DFT results

r²SCAN gives a random solid solution of LaxMg1−xCoGe (x = 0.25) [P4/nmm] a formation energy from the elements of -0.28 eV per atom.

r²SCAN+rVV10 predicts that the (0001) surface of BiSiTe3 [R-3] (ending in 3 Te over Si) has a Te surface-atom displacement along the outward normal, referenced to the slab center of 0.01 angstrom.

PBE0 predicts that Al on Zn's site next to N on O's site in wurtzite ZnO [P63mc] has a binding energy E_b for (Al_Zn–N_O)• formed from Al_Zn• + N_O× (energy released on pairing) of -0.08 eV and a binding energy E_b for (Al_Zn–N_O)× formed from Al_Zn• + N_O′ (energy released on pairing) of 0.70 eV.

r²SCAN with HSE06 band edges gives Vac_Mg in ilmenite-type MgSnO3 a no-phonon line energy for electron trapping by the defect in charge state -1 of 2.38 eV, a relaxation energy E_rel (electron capture, initial charge -1) of 1.11 eV, an average vibrational quantum for electron capture by a centre of charge -1 of 59 meV, a lower bound on the Huang–Rhys factor S for electron capture in charge state -1 of 18.9, a classical electron capture barrier for charge state -1 of 0.36 eV and an emission peak energy for radiative electron capture in charge state -1 of 1.26 eV.

r²SCAN+rVV10 predicts that a random solid solution of La2Sb0.25Bi0.75 [I4/mmm] has a ΔH_mix of 0.3 meV per atom, a regular solution parameter Ω of 0.004 eV per shared site, a net spin magnetization of 0.31 μB/atom, a volumetric mass density of 7.67 g/cc and a relative volume deviation from Vegard's law of 0.2 %.

r²SCAN predicts that an electron trapped by its own lattice distortion in SrCu2O2 [I41/amd] (remark: no self-trapped carrier was found) has a self-trapping energy of 0.00 eV.

r²SCAN gives the F_i-N_O associate in alpha-quartz SiO2 (remark: N_O–F_i can rearrange into a lower defect) a (+/0) defect level above the top of the valence band of 0.90 eV, a (0/-) defect level above the top of the valence band of 3.46 eV and a (-/2-) defect level above the top of the valence band of 4.27 eV.

DD-RSH-CAM gives Li on Mg's site in Mg2GeSiN4 [Pmn21] (remark: further charges may be stable) a (+/0) defect level above the top of the valence band of 0.54 eV, a (+/0) defect level below the bottom of the conduction band of 4.28 eV, a (0/-) defect level above the top of the valence band of 1.52 eV and a (0/-) defect level below the bottom of the conduction band of 3.30 eV.

HSE predicts that the Zn_Al-Zn_Al associate in corundum (Al2O3) has a (-/2-) defect level above the top of the valence band of 1.72 eV and a (-/2-) defect level below the bottom of the conduction band of 6.38 eV.

r²SCAN gives a random solid solution of CdxMg1−xCN2 (x = 0.633) [R-3m] a ΔH_mix of 6.9 meV per atom, a regular solution parameter Ω of 0.119 eV per shared site, a volumetric mass density of 4.05 g/cc and a relative volume deviation from Vegard's law of 0.1 %.

r²SCAN+rVV10 with HSE06 band edges predicts that Y on Au's site in Y3Au3Bi4 [I-43d] (in the growth that favours it most) has a formation energy (charge +2, Fermi level at VBM) of 3.53 eV, a formation energy (charge +1, Fermi level at VBM) of 3.88 eV, a formation energy (charge 0, Fermi level at VBM) of 4.44 eV, a formation energy (charge -1, Fermi level at VBM) of 5.26 eV and a formation energy (charge -2, Fermi level at VBM) of 6.41 eV.

r²SCAN+rVV10 with HSE06 band edges predicts that interstitial H in Sr2TbAlSe5 [Cmc21] (remark: 4f levels left out) has a (+/-) defect level above the top of the valence band of 1.66 eV and a (+/-) defect level below the bottom of the conduction band of 0.80 eV.

r²SCAN+rVV10 gives the (101) surface of La2Bi [I4/mmm] (ending in half a plane of La over La and Bi) a surface energy of 1.03 J/m^2.

HSE gives post-perovskite MgGeO3(001) [Cmcm] (outermost layer MgO, subsurface O, from the bulk band edges) an ionization potential (IP) of 7.58 eV.

r²SCAN gives BiMnS2Cl(101) [Pnma] (outermost layer Cl, subsurface S, from the bulk band edges) an ionization potential (IP) of 5.91 eV.

r²SCAN gives LaTiNbIr2(001) [I-4m2] (outermost layer half a plane of La, subsurface Ir) a mean in-plane tensile surface stress of 1.2 N/m.

r²SCAN predicts that a pair of Cu_In and In_Cu antisite defects in Sc2Cu2In [P4/mbm] (charge: 0) has a close anti-site pair energy of 1.34 eV.

r²SCAN predicts that the (100) surface of rock-salt MnN [Fm-3m] (ending in MnN over MnN) has a workfunction of 3.75 eV.

r²SCAN+rVV10 predicts that In2RuI8 [C2/m] has a Ru–I nearest-neighbor distance of 2.70 angstrom and an In–I nearest-neighbor distance of 2.71 angstrom.

r²SCAN predicts that Nb3S4(10-10) [P63/m] (outermost layer Nb, subsurface S) has a workfunction of 3.59 eV.

CCSD(T) embedded in RPA+ gives diffusion of the Al_B-Vac_B complex in zinc-blende BN (triply negative) (remark: this method missed its lab check) a migration barrier in all three dimensions of 3.38 eV.

r²SCAN+rVV10 with HSE06 band edges gives S_W in WS2 [P-6m2] (2h (1/3, 2/3, z) site with z = 0.32) (remark: further charges may be stable) a (0/-) defect level above the top of the valence band of 0.92 eV, a (0/-) defect level below the bottom of the conduction band of 0.76 eV, a (-/2-) defect level above the top of the valence band of 1.31 eV and a (-/2-) defect level below the bottom of the conduction band of 0.37 eV.

r²SCAN with HSE06 band edges predicts that Ge_i in pyrochlore In2Ge2O7 (remark: further charges may be stable) has a (4+/2+) defect level above the top of the valence band of 2.21 eV, a (4+/2+) defect level below the bottom of the conduction band of 0.88 eV, a (2+/+) defect level above the top of the valence band of 3.06 eV, a (2+/+) defect level below the bottom of the conduction band of 0.03 eV, a (+/0) defect level above the top of the valence band of 3.08 eV and a (+/0) defect level below the bottom of the conduction band of 0.01 eV.

r²SCAN+rVV10 with HSE06 band edges predicts that Vac_Sb in ordered Ba1.5Sr1.5SbN [P63/mmc] (Wyckoff position 2a (0, 0, 0)) (remark: further charges may be stable) has an emission FWHM at 300 K for electron capture in charge state +2 of 0.27 eV.